DFT results

Calculations on a 2D sheet of CuBiSeTe with r²SCAN yield an ionization potential of 5.1 eV. With vdW-DF-cx, we obtain for the point defect Sc_Hf in La2Hf3O9 [I23] (1 in 6) a net spin moment of the cell of 0.997 μB and a largest spin moment on one atom of 0.246 μB. Calculations on the point defect I_Se (site 1 of 8) in Hf3Ta2S2Se8 [P1] (1 in 16) with HISS yield a density of states within about 0.4 eV of the Fermi level of 0.125 states/eV per atom. With HSE06, we obtain for a slab cut parallel to the (001) plane of NiCuTe (about 12 Å thick (on the ordered crystal's own axes)) a calculated band gap of 0.0 eV. Calculations on the point defect Br_Se (next to 3 Ca and 3 La) in Ca2LaSe3 [P-3m1] (1 in 12) with AM05 (remark: doubtful: it includes the strain energy of another functional's geometry) yield a substitution energy of 1.0 eV. With r²SCAN, we obtain for the neutral point defect Va_Ga in LaCu3Ga4 [P4/mmm] (32-atom cell, from the pure elements) a formation energy of 1.6 eV. Calculations on a neutral Y-on-Ba antisite (site 1 of 2) in Ba3Y2MoO9 [P-3m1] (30-atom cell) with LDA (remark: doubtful) yield a net spin moment of the cell of 0.391 μB and a largest spin moment on one atom of 0.134 μB. Calculations on the (11-20) surface of KNaPH [P3m1] (12.4 Å film) with LDA yield a calculated smallest direct gap of 0.859 eV. Calculations on ordered Hf0.5Zr0.5Zn2 [Immm] with PBEsol yield a density of states within about 0.2 eV of the Fermi level of 0.699 states/eV per atom, a shear modulus (Hill average) of 71.41 GPa, a Young's modulus (Hill average) of 178.7 GPa, a Poisson's ratio (Hill average) of 0.251, a longitudinal speed of sound in a polycrystal of 4.896 km/s and a transverse speed of sound in a polycrystal of 2.822 km/s. With r²SCAN+rVV10, we obtain for the (010) surface of Hf2NiSi2 [C2/m] (5.8 Å film) a density of states within about 0.2 eV of the Fermi level of 0.754 states/eV per atom. Calculations on the (10-10) surface of Ag2CrO2 [P-3m1] (10.1 Å film) with MS-B86bl yield a work function of 4.4 eV. Calculations on Na substituting for Sr in SrCuO2 [Cmcm] (1 in 8) with PBEsol+DMFT yield a largest lasting moment of a d shell in the paramagnet of 0.547 μB and a largest instantaneous moment of a d shell of 0.900 μB. With WC, we obtain for the (10-10) surface of ZrNiAuAl [P-3m1] (7.4 Å film) a work function of 3.8 eV. With r²SCAN, we obtain for the (001) surface of Ca2WO5 [C2] (21.5 Å film) a surface energy of 0.7 J/m². Calculations on Bi substituting for S (next to 3 Ti) in a sheet of ZrTi2Sn2S10 (1 in 30) with r²SCAN+rVV10 yield a calculated widest gap near the Fermi level of 0.412 eV and a calculated gap between filled and empty levels of 0.000 eV. With PET-OMat-S (machine-learned potential), we obtain for Rh2NiInB [P4/mmm] an elastic constant C44 of 53.12 GPa, a Poisson's ratio (Hill average) of 0.313, a longitudinal speed of sound in a polycrystal of 5.417 km/s, a transverse speed of sound in a polycrystal of 2.827 km/s and an elastic Debye temperature of 395.9 K. Calculations on the neutral point defect Te_S (site 1 of 2) in ordered SnS1.5Se0.25Te0.25 [R3m] (24-atom cell, from the pure elements) with HSE06 (remark: doubtful: it includes the strain energy of another functional's geometry) yield a formation energy of 0.7 eV. With r²SCAN, we obtain for Hf3GaN2 [P63/mmc] a formation energy of -1.4 eV per atom. Calculations on the point defect Sn_Al (6-fold site) in a sheet of Al2S3 (1 in 8) with r²SCAN+rVV10 (remark: doubtful) yield a work function of 5.0 eV. Calculations on Hf3TaNi2 [Fmm2] with PBEsol yield a density of states within about 0.2 eV of the Fermi level of 0.866 states/eV per atom, a shear modulus (Hill average) of 39.48 GPa, a Young's modulus (Hill average) of 109.6 GPa, a Poisson's ratio (Hill average) of 0.388, a longitudinal speed of sound in a polycrystal of 3.947 km/s and a transverse speed of sound in a polycrystal of 1.687 km/s. With HISS, we obtain for Nb4MnFe3 [Im-3m] a density of states within about 0.4 eV of the Fermi level of 0.422 states/eV per atom, a spin polarisation near the Fermi level of 21.78 % and a largest spin moment on one atom of 3.383 μB. With r²SCAN+SOC, we obtain for the point defect Cd_Sb in Nb5Ge2Sb [Fmmm] (1 in 4) a substitution energy of 1.2 eV. Calculations on Ta6VRu [I4/mmm] with HISS yield a density of states within about 0.4 eV of the Fermi level of 0.757 states/eV per atom. With HSE06, we obtain for Mg3Zr2 [R-3m] a bulk modulus of 55 GPa.